* ordered Hg0.5Mg0.5Se (space group P3m1), Mg-site Au, 1 out of 9: mBJ calculated maximum bandgap in the neighbourhood of the Fermi energy 0.829 eV, calculated ε(lowest unoccupied) − ε(highest occupied) 0.052 eV